## bcc W Σ13 (510)[001] symmetric tilt grain boundary containing F, W-site substitution at the loosest site, GB area per solute 0.77 nm²
DFT-r2SCAN results
remark: this method missed its lab check; the solute relaxes over 1 Å off that site
solute binding energy relative to a substitutional site in bulk W, negative if bound: -1.64 eV